DFT results

According to optB88-vdW, Ag2BaMnS4 (I222) (+2.25% shear strain between [001] and [100]) has a net magnetic moment of 0.39 μB/atom. At the hybrid DFT (HSE06) level, CrF6Sr2 (Cmce) shows a net magnetic moment of 0.44 μB/atom.